With GGA-PBEsol, we obtain for pyrite-type plumbic oxide (+1.5% shear strain between [110] and [001]) a lowest optical-branch frequency at the BZ center (negative for an imaginary mode) of -37.16 1/cm.